Computed values

LDA gives As$_2$S$_2$Se (R-3m) ((0001) in-plane biaxial strain of +1.5%) a m$_e$* of 0.16 m_e.

GGA-PBEsol predicts that Ag$_2$VPO$_6$ (C2/m) (remark: doubtful) has a m$_e$* of 3.57 m_e.

LDA predicts that MgSbTe2Cl (C2/m) has a m$_e$* of 0.18 m_e.

AM05 predicts that K2LaNb5O15 (P4/mbm) (-3.6% biaxial strain in the (001) plane, other dimensions held) has a m$_e$* of 0.67 m_e.

vdW-DF predicts that Na$_5$H$_4$F (R-3m) has a m$_e$* of 0.54 m_e.

HSE06+D3(BJ) gives HgInBr$_4$ (P-1) (using the HgGaBr$_4$ cell parameters) a m$_e$* of 0.75 m_e.

rev-vdW-DF2 gives SnGe$_2$S$_3$ (P2$_1$/m) (using the SnGe$_2$Se$_3$ cell parameters) a m$_e$* of 0.21 m_e.

GGA-PBEsol predicts that Sr$_6$AsP$_2$At$_3$ (C2/m) (uniaxial [100] strain of -1%) (remark: doubtful) has a m$_e$* of 0.41 m_e.